DFT-HSE06 gives interstitial O near the interface of orthorhombic Hf0.5Zr0.5O2(100) on amorphous SiO2 (3.0 Å into the orthorhombic Hf0.5Zr0.5O2 from interface 2, bonded to 1 Hf + 2 Zr at charge +1, bonded to 1 Hf + 2 Zr at charge -2) (remark: one site in one model; the defect moves or rebonds away from this site; its depth differs with its charge; this method missed its lab check) a Fermi-contact term A_iso for O-17, atom of highest spin density, q = -1 of -62.0 MHz.
DD-RSH-CAM gives a C substitutional on N in Al7BN8 [Cm] (ordered alloy, 2a site coordinated by 1 B and 3 Al at an average distance of 1.83 Å) a nearest-neighbor C-N distance (charge state +5) of 1.16 Å and a C displacement from the ideal lattice site, charge state +5 of 2.51 Å.
HSE06 on r2SCAN geometries gives an O atom (bonded to 1 In, 1 Ga and 2 Zn at 1.91 to 2.20 Å) in amorphous multicomponent oxide with In, Ga and Zn cations in a mole ratio of 2:3:1 (pristine, quenched model 3) (remark: such values missed their lab check; a learned potential made the glass) a ¹⁷O quadrupolar coupling constant C_Q of 2.45 MHz.
DFT-r2SCAN predicts that a Li–vacancy defect pair (Li(Al)–V(N)) in 2H-aluminum nitride (charge +1, atom: N with 3 Al at 1.81 to 1.84 Å and 1 Li at 1.92 Å, 1.9 Å from the defect) has a N Bader charge q (ground state) of -2.35 e and a Δq_Bader(N) relative to the pristine bulk of 0.05 e.
DFT-r2SCAN gives an O atom (bonded to 1 In and 2 Ga at 1.86 to 2.08 Å) in amorphous In-Ga oxide (In:Ga = 1:2) (defect-free, quenched sample 5) (remark: such values missed their lab check; a learned potential made the glass) a ¹⁷O quadrupolar coupling constant C_Q of 3.68 MHz and an asymmetry ηQ of the quadrupole coupling tensor of 0.72.
DFT-HSE06 gives In on Si's site near the interface of Si3N4 on Si(001) (3.9 Å into the Si from interface 1) (remark: one site in one model; this method missed its lab check) a +1/-1 trap level above the silicon valence band edge of 0.30 eV.
HSE06 on r2SCAN geometries gives an In atom (bonded to 5 O; 3.82 Å from the defect) at an O vacancy holding two H (charge 0; as two H on metals; the missing O was bonded to 1 In and 3 Zn; nearest metals Zn at 1.8 Å, In at 1.9 Å, Zn at 2.0 Å, Zn at 3.2 Å and Zn at 3.2 Å) in a-InGaZnO4 (low density, 4.75 g/cc) (remark: such values missed their lab check, which had only other elements; a learned potential made the glass; includes a lasting rearrangement of the glass; the sign means little, as η is near 1) a ¹¹⁵In quadrupolar coupling constant C_Q of 74 MHz.
DFT-r2SCAN gives an In atom (bonded to 4 O and 1 H; to 5 O without the defect; 1.87 Å from the defect) at an O vacancy holding two H (charge 0; as two H on metals; the missing O was bonded to 3 In and 1 Zn; nearest metals In at 1.7 Å, Zn at 2.3 Å, In at 2.4 Å, In at 2.7 Å and In at 3.6 Å) in amorphous ternary oxide containing indium and zinc in a mole ratio of 1 to 3 (remark: such values missed their lab check, which had only other elements; a learned potential made the glass; the sign means little, as η is near 1) a ¹¹⁵In quadrupolar coupling constant C_Q of -239 MHz and an asymmetry ηQ of the quadrupole coupling tensor of 0.94.